Calculated properties

compound	system	theory	remark	result
a-SiO2 (4.1 OH/nm²)	dicarbonyl(cyclopentadienyl)(ethyl)ruthenium adsorbed on a full inhibitor layer of bis(dimethylamino)dimethylsilane (bound by SiMe2(NMe2)2 + H* → SiC4H12N* + C2H7N; 2.1 per nm²), less one molecule per cell,, 1.45 nm² slab cell, gas phase at 10 Pa	transition-state theory on HSE06-D3(BJ)//r2SCAN+rVV10	not checked against measurements; one patch of a glass that a learned potential made; the reference layer relaxed to a lower form; the slab has a lower form; with estimated vibrations	log10 of the equilibrium fractional coverage by the intact molecule, ignoring reactions (250 °C) -6.8
OH-terminated monoclinic HfO2(-111) (2.3 terminal and 2.3 bridging OH nm⁻²)	reaction Ru(tmm)(CO)3 → Ru(tmm)(CO)2* + CO (Ru(tmm)(CO)3 = tricarbonyl(trimethylenemethane)ruthenium) at a full inhibitor layer of (dimethylamino)trimethylsilane (bound by SiMe3(NMe2) + H* → SiC3H9* + C2H7N; 3.1 per nm²), less one molecule per cell,, supercell area of 1.31 nm²	HSE06-D3(BJ)//r2SCAN+rVV10	not checked against measurements; the reference layer relaxed to a lower form	transition-state energy (relative to the separated reactants) 1.95 eV; activation barrier (from the adsorbed state) 2.55 eV; shift of the transition-state energy by the inhibitor (inhibited less uninhibited surface, each at its best site) 1.34 eV; reaction energy (from the separated reactants to the adsorbed products) 1.70 eV; reaction energy (from the separated reactants to the separated products) 1.71 eV
bare TiN(100) slab	reaction Ru(EtCp)2 → C14H17Ru* + H* (by C-H scission, on the surface's metal atoms; Ru(EtCp)2 = bis(ethylcyclopentadienyl)ruthenium) at a full inhibitor layer of octylphosphonic acid (bound by OctPO3H2 → PC8H18O3* + ½ H2; 5.0 per nm²), 1.78 nm² slab cell, gas phase at 10 Pa	transition-state theory on r2SCAN+rVV10	not checked against measurements; from a constrained structure, not a true saddle; its electronic state is in doubt; with estimated vibrations	Arrhenius activation energy of the reaction from the adsorbed state (250 °C) 3.19 eV; log10 of the prefactor of the reaction from the adsorbed state in s⁻¹ (250 °C) 13.5; log10 of the rate constant of the reaction from the adsorbed state in s⁻¹ (250 °C) -17.3
tungsten (110) surface with an ordered (2×1) oxygen adlayer in three-fold hollows at half-monolayer coverage	reaction RuCp2 → Ru(C5H5)* + C5H5* (RuCp2 = bis(cyclopentadienyl)ruthenium), 1.13 nm² slab cell, gas phase at 10 Pa	transition-state theory on r2SCAN+rVV10	this method missed its lab check on sticking probabilities; a lower path may exist; the product can fall back, so it assumes a further step that takes 1 s; the saddle may be that of another motion; with estimated vibrations	log10 of the net rate per site in s⁻¹, ignoring competing reactions (150 °C) -10.1; log10 of the net rate per site in s⁻¹, ignoring competing reactions (250 °C) -8.2; log10 of the net rate per site in s⁻¹, ignoring competing reactions (350 °C) -8.3; log10 of the net rate per site in s⁻¹, ignoring competing reactions (450 °C) -8.9
bare Cu(111) slab	reaction [C6H6O3P]* + HfCl4 → Cl* + [C6H6O3P]HfCl3* at a full inhibitor layer of phenylphosphonic acid (bound by PhPO3H2 → PC6H6O3* + ½ H2; 4.7 per nm²), supercell area of 1.48 nm²	r2SCAN+rVV10	not checked against measurements; a higher saddle may lie on the way; from a constrained structure, not a true saddle; includes a rearrangement of the surface	transition-state energy (relative to the separated reactants) 0.74 eV; activation barrier (from the adsorbed state) 1.18 eV
bare Ru(0001) slab	tetrakis(dimethylamido)hafnium adsorbed on a full inhibitor layer of butylsilane (bound by SiH3(nBu) → SiC4H10* + H2; 6.3 per nm²), supercell area of 1.57 nm²	optB88-vdW//r2SCAN+rVV10	not checked against measurements; the reference layer relaxed to a lower form	molecular adsorption energy (negative if bound) -0.87 eV
molybdenum (110) surface with an ordered (2×1) oxygen adlayer in three-fold hollows at half-monolayer coverage	reaction HfCl4 → HfCl3* + Cl* at a full inhibitor layer of butanethiol (bound by BuSH → C4H9S* + ½ H2; 5.0 per nm²), less one molecule per cell,, supercell area of 1.82 nm²	optB88-vdW//r2SCAN+rVV10	not checked against measurements; the inhibitors move aside, over an unknown barrier; the reference layer relaxed to a lower form; the top may be a constrained point on the way into the layer	transition-state energy (relative to the separated reactants) -0.48 eV
bare Co(0001) slab	reaction Ru(acac)2(CO)2 → C12H13O6Ru* + H* (by C-H scission; Ru(acac)2(CO)2 = bis(acetylacetonato)dicarbonylruthenium), 1.47 nm² slab cell, gas phase at 10 Pa	transition-state theory on r2SCAN+rVV10	this method missed its lab check on sticking probabilities; a higher saddle may lie on the way; an unconfirmed saddle; crowded by its periodic images; from a constrained structure, not a true saddle; the adsorbed molecule has a nearly broken bond	log10 of the net rate per site in s⁻¹, ignoring competing reactions (150 °C) 4.1; log10 of the net rate per site in s⁻¹, ignoring competing reactions (250 °C) 4.1; log10 of the net rate per site in s⁻¹, ignoring competing reactions (350 °C) 4.0; log10 of the net rate per site in s⁻¹, ignoring competing reactions (450 °C) 4.0
a-Al2O3 (7.2 OH/nm²)	reaction C8H11O3Si* + H* → C8H12O3Si at a full inhibitor layer of trimethoxy(phenyl)silane (bound by SiPh(OMe)3 + H* → SiC8H11O2* + CH4O; 1.8 per nm²), supercell area of 1.11 nm²	ωB97M-V//r2SCAN+rVV10	r2SCAN+rVV10 missed its lab check on layers' densities and losses; one patch of a glass that a learned potential made; the slab has a lower form	activation barrier 0.71 eV; reaction energy (to the adsorbed products) 0.66 eV; reaction energy (to the separated products) 2.11 eV; desorption energy of the gaseous product 1.45 eV
amorphous Si3N4 with surface densities of 4.3 NH2 and 4.3 NH per nm²	reaction C8H18O3P* + H2O → OctPO3H2 + OH* at a full inhibitor layer of octylphosphonic acid (bound by OctPO3H2 + NH2* → PC8H18O3* + NH3; 4.3 per nm²), 1.16 nm² slab cell, gas phase at 10 Pa	transition-state theory on ωB97M-V//r2SCAN+rVV10	r2SCAN+rVV10 missed its lab check on layers' densities and losses; its edge-sharing tetrahedra may be unusually reactive; one patch of a glass that a learned potential made; the slab has a lower form	Arrhenius activation energy of the reaction from the adsorbed state (250 °C) 1.26 eV; log10 of the rate constant of the reaction from the adsorbed state in s⁻¹ (250 °C) 1.2; log10 of the reverse rate constant in s⁻¹ (250 °C) 2.7; Arrhenius activation energy of desorption of the gaseous product (250 °C) 2.09 eV; log10 of the rate constant of desorption of the gaseous product in s⁻¹ (250 °C) 1.8; log10 of the reaction probability per collision (250 °C) -15.3